Calculated properties

Formula & Symmetry & Case & Functional & Remark & Result \\
\hline
NbCo$_{2}$Cu & Fm$\bar{3}$m & - & mBEEF & - & density of states within about 0.2 eV of the Fermi level 0.331 states/eV per atom; mean Fermi velocity 3.189 10⁵ m/s \\
CsRbHfCl6 & F-43m & - & PBEsol & - & calculated band gap 4.09 eV \\
TeSe$_{2}$ & C2 & (010) biaxial strain, ε = -2.25% & B3LYP & - & calculated band gap 1.56 eV \\
InTi$_{2}$C & R3m & - & r2SCAN+SOC & - & density of states within about 0.2 eV of the Fermi level 0.296 states/eV per atom; mean Fermi velocity 4.627 10⁵ m/s \\
Sr2AuNi2 & Immm & - & BEEF-vdW & - & calculated band gap 0.00 eV \\
Ge$_{3}$S$_{2}$SeTe$_{3}$ & R3 & with the lattice vectors of Hf$_{3}$S$_{2}$SeTe$_{3}$ & optB86b-vdW & - & calculated band gap 0.00 eV \\
AgC$_{2}$Se$_{2}$O$_{6}$F$_{6}$ & P$\bar{1}$ & - & HSE06+D3(BJ) & - & formation energy -0.89 eV per atom \\
SrLaNO & R3m & - & PBEsol & - & calculated band gap 1.49 eV \\
CaBe2P2 & P-3m1 & - & PET-OMAD-S (machine-learned potential) & - & bulk modulus 85 GPa \\
Zr$_{3}$S$_{2}$Se$_{4}$ & R3 & P = 1.5 GPa & vdW-DF3-opt1 & - & volume 22.8 Å³ per atom \\
YScIn$_{2}$N$_{4}$ & C2/m & (001) biaxial strain, ε = +1.2% & r²SCAN & without LO-TO splitting & highest zone-center phonon frequency 594 cm⁻¹ \\
NiSbO$_{2}$ & C222$_{1}$ & - & PBEsol & - & lowest optical phonon at the zone centre (negative if imaginary) 71.69 cm⁻¹ \\
RhCuAl6 & Fm-3m & - & PET-OMAD-S (machine-learned potential) & without LO-TO splitting & highest zone-center phonon frequency 403 cm⁻¹ \\
In5SnSb3Te & P1 & -1.2% uniaxial strain along [010] & HSEsol & - & calculated smallest direct gap 0.157 eV \\
VRuIrGa & F$\bar{4}$3m & - & HSE06 & - & net magnetic moment 0.25 μB per atom \\
TiZrMo$_{2}$Si$_{2}$ & I4mm & with the lattice vectors of TiZrTa$_{2}$Si$_{2}$ & r²SCAN & - & mean distance to the nearest neighbour 2.712 Å; mean distance from the Mo site to its 8 nearest neighbours 2.694 Å \\